| compound | space group | case | functional | formation energy [eV per atom] |
|---|---|---|---|---|
| Hf1 N2 Zr1 | P-6m2 | started as P3m1 | PET-MAD-S 1.6 (machine-learned potential) | -1.95 |